hybrid DFT (HSE06) run on PbVS3 in Cmc21, spins ferromagnetic finished: theoretical band gap = 1.43 eV
MGGAC run on InSeO3H in P-1 finished: theoretical band gap = 3.25 eV
DFT (PBEsol) run on Ba6SSe3Te2 in C2/m, under biaxial strain of -2.4% in the (100) plane, other dimensions fixed finished: theoretical band gap = 1.37 eV
HSEsol run on Ca2TiSnO6 in Fm-3m finished: theoretical band gap = 4.84 eV
DFT (PBEsol) run on NbPd2CoSi4 in Pm, lattice fixed to that of ZrPd2CoSi4 finished: theoretical band gap = 0.00 eV
PBEsol+SOC run on MnTiZr6 in P-6m2 finished: theoretical band gap = 0.00 eV
GW (G₀W₀@r2SCAN) run on CsInCdCl6 in P312, lattice fixed to that of CsGaCdCl6 finished: theoretical band gap = 6.47 eV
DFT (r2SCAN) run on Rb2PbBr4 in C2/m (remark: doubtful: it relaxed to a cell whose proportions differ from the given one's by over 8%) finished: theoretical band gap = 3.28 eV
HSE12 run on KAgO2 in Pmmm finished: theoretical band gap = 2.82 eV
BEEF-vdW run on In2Ga2BAs5 in Imm2, Imm2 ordering, 20% unlike pairs finished: theoretical band gap = 0.00 eV
hybrid DFT (HSE06) run on HgZn2Te3 in Cc finished: theoretical band gap = 1.34 eV
WC run on PdCuAsO in P4/nmm, biaxial ε∥ = +1.5%, (001) plane finished: theoretical band gap = 0.00 eV